Computed values

1. SnPu3Na3Se8 (R-3m, no. 166): r²SCAN+rVV10 mean atoms-in-molecules (AIM) basin volume for Na 9.6 Å^3, mean atoms-in-molecules (AIM) basin volume for Pu 21.4 Å^3, mean atoms-in-molecules (AIM) basin volume for Sn 18.1 Å^3, mean atoms-in-molecules (AIM) basin volume for Se 37.2 Å^3
2. Al2Nb (Cmmm, no. 65): DFT-r2SCAN mean atoms-in-molecules (AIM) basin volume for Nb 20.2 Å^3, mean atoms-in-molecules (AIM) basin volume for Al 14.1 Å^3
3. AlZnAgMg (F-43m, no. 216): DFT-r2SCAN mean atoms-in-molecules (AIM) basin volume for Mg 5.8 Å^3, mean atoms-in-molecules (AIM) basin volume for Ag 25.2 Å^3, mean atoms-in-molecules (AIM) basin volume for Zn 20.7 Å^3, mean atoms-in-molecules (AIM) basin volume for Al 14.3 Å^3
4. YRh4Zn8 (I4/mmm): DFT-r2SCAN mean atoms-in-molecules (AIM) basin volume for Y 15.3 Å^3, mean atoms-in-molecules (AIM) basin volume for Rh 18.4 Å^3, mean atoms-in-molecules (AIM) basin volume for Zn 13.7 Å^3
5. NbMo14Cr (P4/mmm): DFT-r2SCAN mean atoms-in-molecules (AIM) basin volume for Nb 13.9 Å^3, mean atoms-in-molecules (AIM) basin volume for Mo 15.9 Å^3, mean atoms-in-molecules (AIM) basin volume for Cr 12.1 Å^3
6. PbFe2(AsO4)2(OH)2 (C2/m): r²SCAN+U mean atoms-in-molecules (AIM) basin volume for Pb 21.2 Å^3, mean atoms-in-molecules (AIM) basin volume for Fe 7.8 Å^3, mean atoms-in-molecules (AIM) basin volume for H 1.6 Å^3, mean atoms-in-molecules (AIM) basin volume for As 7.7 Å^3, mean atoms-in-molecules (AIM) basin volume for O 14.2 Å^3
7. PuCoNiO6 (P-31c, no. 163): r²SCAN+U mean atoms-in-molecules (AIM) basin volume for Ni 8.9 Å^3, mean atoms-in-molecules (AIM) basin volume for Co 7.1 Å^3, mean atoms-in-molecules (AIM) basin volume for Pu 12.9 Å^3, mean atoms-in-molecules (AIM) basin volume for O 11.3 Å^3
8. Ag2Sr3Sb3 (Cmcm, no. 63): r²SCAN+rVV10 mean atoms-in-molecules (AIM) basin volume for Sr 21.0 Å^3, mean atoms-in-molecules (AIM) basin volume for Ag 25.3 Å^3, mean atoms-in-molecules (AIM) basin volume for Sb 39.6 Å^3